Calculated properties

## orthorhombic Sc₄GaO (Cmcm)
DFT-r2SCAN results
mean atoms-in-molecules (AIM) basin volume for Sc: 15.0 Å^3
mean atoms-in-molecules (AIM) basin volume for Ga: 34.1 Å^3
mean atoms-in-molecules (AIM) basin volume for O: 11.8 Å^3

## Lu3Al2 (P42/mnm)
DFT-r2SCAN results
per-atom electron population of the occupied Lu(5d) states: 2.1
Lu 5d-band center vs. EF (occupied states): -1.61 eV
per-atom electron population of the occupied Lu(4f) states: 14
Lu 4f-band center vs. EF (occupied states): -4.92 eV
per-atom electron population of the occupied Al(3p) states: 2.4
Al 3p-band center vs. EF (occupied states): -2.23 eV

## orthorhombic CaCoRu₂B₂ (Cmmm)
DFT-r2SCAN results
d ln μ/d ln V of the magnetic moment μ: 1.52
bulk modulus: 177 GPa

## tetragonal La₂ScAl₂ (P4/mbm)
DFT-r2SCAN results
Vzz at the La nucleus: 9.35 ×10²¹ V/m²
(Vxx − Vyy)/Vzz at the La site: 0.41
absolute value of the nuclear quadrupole coupling constant of lanthanum: 46.6 MHz
highest nuclear quadrupole resonance frequency of lanthanum: 9.81 MHz
Vzz at the Sc nucleus: 4.06 ×10²¹ V/m²
(Vxx − Vyy)/Vzz at the Sc site: 0.00